DFT results

InGaZnO4 in the amorphous state, Zn atom (neighbours O at 1.99, 2.04, 2.04, 2.10 and 2.25 Å; nearest metal Zn at 2.83 Å; 3.84 Å from the defect) at an O vacancy (charge +1; the missing O was bonded to 1 In, 1 Ga and 2 Zn; nearest metals Zn at 1.6 Å, Ga at 1.9 Å, Zn at 2.3 Å, In at 3.0 Å and Ga at 3.2 Å)
functional: HSE06 on r2SCAN geometries
remark: not checked against measurements; a learned potential made the glass; the structure isn't a minimum in HSE06; the isotropic part lacks core polarization; this form is never the stable one in HSE06
Fermi contact term a_iso for ⁶⁷Zn: 11.0 MHz
smallest-magnitude principal value of the ⁶⁷Zn hyperfine tensor: 10.6 MHz
principal ⁶⁷Zn hyperfine coupling constant of intermediate magnitude: 10.8 MHz
principal ⁶⁷Zn hyperfine coupling constant of largest magnitude: 11.8 MHz